Calculated properties

Crystal & Case & Functional & Remark & NQCC C_Q for ¹⁷O [MHz] \\
\hline
a-InGaZnO$_4$ cooled at a rate of 3 × 10¹² K/s & O atom (bonded to 2 In and 1 Ga; 2.44 Å from the defect) at an O vacancy holding two H (charge +2; as one H on metal and a hydroxyl; the missing O was bonded to 3 In and 1 Zn; nearest metals In at 2.1 Å, In at 2.1 Å, In at 2.6 Å, Zn at 2.7 Å and Ga at 3.2 Å) & LAK on r2SCAN geometries & such values missed their lab check; a learned potential made the glass & 4.85 \\